First-principles data

pre-reaction complex of the gas-phase protolysis Ga(CH3)2(OH) + H2O → Ga(CH3)(OH)2 + CH4, spin-zero state | ωB97X-D3(BJ) | H–C distance (bond formed in the reaction): 3.11 Å | H-C Mayer bond order (bond formed by the reaction): 0.00
gas-phase abstraction Pt(MeCp)(CH3)3 + O → Pt(cyclo[C(CH2)CHCHCHCH])(CH3)3 + OH | ωB97M-V//ωB97X-D3(BJ) (remark: this method missed its lab check on activation energies) | TS enthalpy relative to isolated reactants (triplet surface, T = 298 K): 11.0 kJ/mol
a free-standing (111) film of 6 cation layers cut from polar orthorhombic (Pca21) HfO2, polar axis c, 1×2 cell, with 2 × (OH⁻ added on the positive face and H⁺ added on the negative face), doped with 1 Si for Hf per 90 Å² cell, dopants in the middle layers | one-shot HSE06 on r2SCAN+rVV10 orbitals and geometries (remark: not checked against measurements) | solution energy with α-cristobalite consumed and monoclinic HfO2 released: 2.438 eV per Si
fully OH-capped 4H-SiC(0001) surface, one OH per topmost Si, ordered monolayer of the silanetriol C12H12O3Si (O-H* + R-Si(OH)3 → O-Si(OH)2R* + H2O, R = biphenyl-4-yl), 4.88 molecules per square nanometre, with 2 in the computational cell | rev-vdW-DF2 (remark: this kind of calculation missed its lab check; on the hexagonally stacked one of this polytype's two terraces; such tilts were far too large; the silanes aren't cross-linked; a packing that reacted further is lower, so the layer may not last) | average chain tilt angle with respect to the surface normal: 13.5 °
hydroxylated α-cristobalite SiO2(101) (single silanols, 4.9 OH/nm²), Cl atom (bonded to Ga; accepting 2 H bonds from O) of intact adsorbed GaMe2Cl, surface coverage 0.61 nm⁻² | r2SCAN on r2SCAN+rVV10 geometries | initial-state Bader charge of Cl (no core hole): -0.68 e | QTAIM charge of Cl in the presence of the core hole, including the hole's charge: 0.06 e | core-hole-induced increase in the adsorbate's Bader electron count (overestimates CT): 0.11
In-Zn-O in the amorphous phase (In:Zn at. ratio 1:3), O atom (neighbours Zn at 1.89 Å (which has 3 O), Zn at 1.95 Å (4 O), Zn at 1.97 Å (5 O), In at 2.14 Å (5 O); 2.17 Å from the defect) at an O vacancy (charge 0; the missing O was bonded to 1 In and 3 Zn; nearest metals In at 1.7 Å, Zn at 1.8 Å, Zn at 2.1 Å, Zn at 2.5 Å and In at 3.3 Å) | HSE06 on r2SCAN geometries (remark: such values missed their lab check; a learned potential made the glass; it may ionize in a larger cell) | nuclear quadrupole coupling constant C_Q of ¹⁷O: -2.24 MHz | asymmetry ηQ of the quadrupole coupling tensor: 0.34
am-In2O3, O atom (bonded to 4 In; 3.58 Å from the defect) at interstitial H (charge +1; as a hydroxyl; nearest metals In at 2.6 Å, In at 2.7 Å, In at 2.7 Å, In at 2.9 Å and In at 2.9 Å) | DFT (r2SCAN) (remark: not checked against measurements; a learned potential made the glass; without the cell's charged background, about 0.2 eV higher per unit of positive charge; with the core hole its sign may differ) | initial-state O 1s core-level binding energy shift relative to the O average in the defect-free film: 0.45 eV | O 1s binding energy shift without final-state effects, relative to the same atom in the absence of the defect: 0.09 eV
MgZnO2 (Pmc21), interstitial Ru, an ordered alloy | r2SCAN with HSE06 band edges (remark: a lower state may be missing; an unsure finite-size correction; such peaks were too low in GaN) | luminescence peak if a centre of charge +3 captures an electron radiatively: 1.73 eV
(Zn, Nb) co-doped SrHfO3 perovskite (1 Zn and 2 Nb on Hf sites per 8 f.u.), most stable ordering identified (P-1), optimized at zero stress | HSE06 on r2SCAN+rVV10 geometries (remark: not checked against measurements) | calculated electronic band gap: 3.93 eV
monoclinic (P21/c) Hf0.75Zr0.25O2 with Gd on 6.25% of the cation sites and compensating vacancies on 1.56% of the O sites, stress-free, one quasi-random Hf23Zr7Gd2O63 cell | DFT (LDA) (remark: not checked against measurements) | total energy difference with respect to the polar Pca2_1 polymorph: -32.6 meV per formula unit
single C atom on suspended graphene containing a hexavacancy (one C6 ring removed) | RPBE-D3(0) on r2SCAN+rVV10 geometries (remark: barely checked against measurements) | adsorption energy E_ads at the most favourable site (referenced to the free atom, positive means bound): 8.05 eV | ΔE vs a pristine-sheet adatom (deepest site): -6.91 eV
one adsorbed Sb atom on the bare (10-10) surface of GaN | HSE06+D3(BJ)//r2SCAN+rVV10 (remark: not checked against measurements) | Eb of the adatom relative to the free atom (negative = bound): -2.511 eV
ZB GaAs, Be-vacancy pair (Be_Ga–V_As), charge +1, spin 1/2, about Cs symmetry, nucleus: Ga with 4 As at 2.45 to 2.48 Å, 4.04 Å from the atom with the most spin, mean of 2 alike | r2SCAN on HSE06 geometries (remark: this charge is never the stable one) | Voronoi spin population of the atom: 0.017 electrons
In-Ga-O in the amorphous phase (In:Ga at. ratio 1:2), Ga atom (bonded to 4 O; to 5 O without the defect; 2.47 Å from the defect) at interstitial H (charge -1; as a hydroxyl; nearest metals Ga at 2.4 Å, Ga at 2.5 Å, Ga at 2.5 Å, In at 2.9 Å and Ga at 3.2 Å) | LAK on r2SCAN geometries (remark: such values missed their lab check; a learned potential made the glass; metals trap two of the electrons, and in HSE06 such forms are almost never as stable as charge +1; the sign means little, as η is near 1) | gallium-71 quadrupolar coupling C_Q: 16.7 MHz
hydroxyl-terminated α-Al2O3(0001) (15.3 μ-OH/nm²), band of the bend of CH bonded to two C and Ru (the 4th highest in wavenumber of 5 such; 2 modes per cell) at the reacting site after the step O-H* + RuCp2 → O-Ru(C5H5)* + CpH, A_cell = 1.4 nm² | r2SCAN+rVV10 (remark: such values missed their lab check in r2SCAN+rVV10; the product may have lower forms) | harmonic vibrational frequency of the band's lowest mode: 867 cm⁻¹ | ω_harm (highest mode of the band): 875 cm⁻¹
reactant complex of the gas-phase protolysis ScCp2Cl + CH3CH2OH → Sc(CH3CH2O)Cp2 + HCl, spin-zero state | PBE0-D3(BJ)//ωB97X-D3(BJ) (remark: not checked against measurements) | relative enthalpy at 298 K (vs. separated reactants): -78.1 kJ/mol
(2×1) Ge(100) with one fluorine atom chemisorbed on each atom of the surface dimers, etch step (*Ge)2(*GeF)GeF + H2O(g) → (*Ge)2(*GeF)Ge(OH) + HF(g) (H2O replacing F), 1.28 nm² slab model | r2SCAN+rVV10 (remark: its k-points omit Γ, so the gap may be too wide) | slab LUMO energy vs. vacuum after reaction, with any gas-phase product removed: -5.58 eV
fluorinated wurtzite-type ZnO(10-10) (restructured, F-bearing) after a surface HF uptake of 4.5 molecules/nm², reaction HF(g) → HF(surface, split or whole), A = 1.34 nm² per surface cell | HSE06//r2SCAN+rVV10 (remark: not checked against measurements; a rebuilt layer, which a real surface needn't reach) | average ΔE of reaction over the coverage range from zero to the present coverage: -0.66 eV | interval-averaged reaction energy (coverage from 3.0/nm² to the current coverage): -1.14 eV
clean Si(001)-(2×1) surface, band of the antisymmetric Si-C stretch of C bonded to four Si (mixed with the rock of SiH3 bonded to Si; rock of SiH2 bonded to C and Si; the lower in wavenumber of 2 such; one mode per cell) at the reacting site after the step Si2H6(g) → Si2H5* + H* (at the two atoms of one dimer (bare Si and bare C)), A_cell = 2.4 nm² | DFT-PBEsol (remark: not checked against measurements; the product may have lower forms; less sure, as it couples to atoms that were held) | infrared intensity per cell for polarization perpendicular to the surface: 0.3 km/mol
initially bare Al(100), after adsorbing 6.3 Br per nm², removal of one surface atom as AlBr3(g), 1.27 nm² cell | RPBE//r2SCAN+rVV10 (remark: not checked against measurements; a rebuilt layer, which a real surface needn't reach; an upper bound) | lowest removal energy found among the sites, with any ligands supplied by the surface: 0.67 eV
CH3OH(ads) → CH3O(ads) + H(ads) on acetylacetonate-covered Mo(110) (2.3 ligands/nm²), 1.75 nm² cell, acac: acetylacetonate | harmonic transition-state theory on rev-vdW-DF2 (remark: this method missed its lab check on clean surfaces' barriers; the layer has a lower arrangement that the search missed; the barrier may be too high, as the path starts above the reactants' lowest state) | decadic logarithm of the forward rate coefficient in s⁻¹ at 200 °C: 9.0 | decadic logarithm of the forward rate coefficient in s⁻¹ at 300 °C: 9.8 | decadic logarithm of the forward rate coefficient in s⁻¹ at 400 °C: 10.3 | log10 of the reverse rate constant in s⁻¹ at 300 °C, per site at unit coverages: -2.4
In on free-standing pristine 1L h-BN under +2% biaxial strain (tensile) | rev-vdW-DF2 on r2SCAN+rVV10 geometries (remark: the same calculation in r2SCAN+rVV10 missed its lab check) | E_ads at the most favorable site, referenced to the isolated atom, positive for binding: 0.30 eV | ETS − E_free atom for penetration through the sheet: 8.59 eV
bare Pd(111), surface Pd atom (bonded to 9 Pd, and to N and Ti of the adsorbate; 0.2 Å above the adsorbate-free surface's top heavy atom; one of 2 alike) beside the adsorbed product of the step Ti(NMe2)4 → Ti(NMe2)3* + NMe2*, coverage 0.95 per nm² | PBEsol ΔSCF on r2SCAN+rVV10 geometries (remark: its lab check passed, but had no case like this; the product may have lower forms) | EB(Pd 3d5/2) (EF = 0, calibrated to one experimental line): 335.42 eV | Pd 3d5/2 chemical shift referenced to the substrate's own Pd 3d5/2 line: 0.33 eV
adsorbate-free W (110) facet, surface W atom (bonded to 10 W, and to I of the adsorbate; level with the adsorbate-free surface's top heavy atom; one of 2 alike) beside reacted HI (split into I (on W) and H (on W)), surface coverage 0.88 nm⁻² | r2SCAN+rVV10 (remark: other products may be lower) | minimum W–W bond length: 2.70 Å | maximum bond distance r_max(W–W): 3.22 Å | surface–adsorbate W–I bond length: 2.83 Å